DFT results

1. am-InGaZnO$_4$, O atom (bonded to 1 In, 1 Ga and 1 Zn; to 2 In, 1 Ga and 1 Zn without the defect; 2.47 Å from the defect) at interstitial H (charge -1; as H on metal; nearest metals In at 1.9 Å, In at 2.2 Å, Ga at 2.6 Å, Ga at 2.6 Å and Zn at 2.8 Å): DFT-r2SCAN (remark: not checked against measurements; a learned potential made the glass; usually not the lowest form at this charge; without the cell's charged background, about 0.2 eV higher per unit of positive charge; with the core hole its sign may differ) ΔE$_B$(O 1s, initial state) with respect to the pristine-film O average -0.17 eV, O 1s binding energy shift in the initial-state approximation, relative to the same atom without the defect -0.34 eV